DFT results

## deposition of ruthenium on Ru(0001) by thermal ALD cycles of Ru(C6H6)(1,3-C6H8)/O2/H2, doses: 10 Pa for 2 s then 100 Pa for 10 s then 100 Pa for 10 s, with 5 s purges, chd: 1,3-cyclohexadiene
a mean-field microkinetic model on r2SCAN+rVV10//rev-vdW-DF2 (worse than guessing on published processes) results
remark: this model missed its lab check; depends on steps whose barriers are unknown; the model has no sink for the precursor's carbon, so any that stays limits growth; no sign that the precursor is stable; near this end, growth that counts as self-limited may still rise with the dose
high-temperature end of the ALD window for a scan from 50 to 400 °C: 400 °C

## amorphous InGaZnO4 (cooled at 3 K/ps), O atom (neighbours In at 2.08 Å (which has 5 O), In at 2.12 Å (5 O), In at 2.17 Å (6 O); 2.54 Å from the defect) at an O vacancy holding two H (charge 0; as two H on metals; the missing O was bonded to 1 In, 1 Ga and 2 Zn; nearest metals Ga at 1.9 Å, Zn at 2.2 Å, In at 2.4 Å, Zn at 2.5 Å and Ga at 3.5 Å)
LAK ΔSCF on r2SCAN geometries results
remark: not checked against measurements; a learned potential made the glass
XPS chemical shift ΔEb of the O 1s level relative to its mean in the defect-free film: -0.35 eV

## the reaction RhCl(CO)2* + Si* → Rh(CO)2* + SiCl* on Si-terminated MnP-type RhSi(011) (axes b < a < c)
rev-vdW-DF2 results
Rh-Cl bond length in the transition state (breaking bond): 2.68 Å
forming Cl-Si bond distance at the TS: 2.63 Å
ν‡ (magnitude of the imaginary frequency, fixed slab): 78 cm^-1
net QTAIM charge on the adsorbate in the transition state: -0.30 e
ΔZPE‡ (forward): -0.01 eV

## NiAl3 (Pnma), Al vacancy
r2SCAN meta-GGA results
remark: this method missed its lab check on diffusion in compounds
effective E_f of the defect in stoichiometric material at 300 °C: 1.50 eV